Q: What does DFT (r2SCAN) give for Li1 Ni1 Si1 Y1 in F$\bar{4}$3m, cubic (at the lattice parameters of LiYPdSi)?
A: The net magnetic moment is 0.00 μB per atom.